Computed values

r2SCAN predicts that Nb2Rh2InSb (No. 122) has a valence-band separation Ev1 − Ev2 of 0.00 eV.
r2SCAN predicts that ScRh6SiAs3 (No. 187) has a heat of formation of -0.8 eV/atom.
r2SCAN predicts that TaNi2Zn (P4/mmm) has a C11 of 271 GPa, a C12 of 152 GPa, a C13 of 165 GPa, a C33 of 237 GPa, a C44 of 125 GPa and a C66 of 62.3 GPa.
r²SCAN + SOC gives RhF3 (No. 167) a hole-band spin splitting of 0.00 meV, an α (VB spin splitting) of 0.00 eV Å, a CB spin splitting of 0.00 meV and a conduction-band spin-splitting coefficient α of 0.00 eV Å.
r²SCAN+rVV10 predicts that C12H11Br2CuN3 (No. 4) has a B/G of 2.65, a compressional wave velocity of 2.88 km/s, a sound velocity vT (shear mode) of 1.44 km/s, a mean acoustic wave velocity of 1.62 km/s, a TD of 217 K and a minimum phonon thermal conductivity of 0.65 W m⁻¹ K⁻¹.
r2SCAN gives Y3Mg2Zr2 (Cmmm) a net magnetic moment μ of 0.0 Bohr magnetons per atom.
r2SCAN predicts that Ti4IrIn (No. 12) has a compression modulus of 146 GPa.
r²SCAN+rVV10 gives RbAmSe4 (No. 125) an intraband plasma frequency of 0.86 eV, an rms Fermi velocity ⟨v_F²⟩^(1/2) of 1.85 ×10⁵ m/s, a ρ0λ product of 146 ×10⁻¹⁶ Ω m², a minimum plasma frequency of 0.10 eV, a largest principal plasma frequency of 1.05 eV and a resistivity–mean free path product along the best axis of 98.2 ×10⁻¹⁶ Ω m².
r2SCAN gives ZrTiO4 (No. 18) an electron DOS mass mde of 5.1 m₀, a conduction band effective density of states Nc at 300 K of 2.9e+20 cm⁻³, an energy of the next conduction band above the lowest one of 0.06 eV, a mh of 3.1 m₀, a hole density-of-states effective mass of 4.7 m₀ and an effective valence band density of states (300 K) of 2.6e+20 cm⁻³.
r²SCAN+U predicts that ErMnO3 (No. 62) has an electric field gradient Vzz at Mn of -1.06 ×10²¹ V/m², an asymmetry parameter η of the Mn EFG tensor of 0.46, a magnitude of the Mn quadrupole coupling constant of 8.47 MHz and a highest nuclear quadrupole resonance frequency of manganese of 2.45 MHz.
r²SCAN shifted to the HSE06 gap predicts that RbSr4(BO3)3 (Ama2) has a static refractive index n(0) of 1.70, an electronic part of the relative permittivity (εel) of 2.90, a n(589 nm) of 1.72, a Δn(λ → ∞) of 0.025, a 589 nm birefringence of 0.027 and a νd of 63.
r2SCAN gives cubic perovskite SrTiO3 a mean atoms-in-molecules (AIM) basin volume for Sr of 15.5 Å^3, a mean atoms-in-molecules (AIM) basin volume for Ti of 6.6 Å^3 and a mean atoms-in-molecules (AIM) basin volume for O of 12.5 Å^3.